beta-Ge3N4 (P63/m); an optimally tuned hybrid (PBE-based, with a spin-orbit correction); calculated excess of the least direct gap over the band gap, by the optimally tuned hybrid: 0.00 eV
BaGa2GeSe6 (BGGSe) (P1); an optimally tuned hybrid (PBE-based, with a spin-orbit correction); calculated excess of the least direct gap over the band gap, by the optimally tuned hybrid: 0.00 eV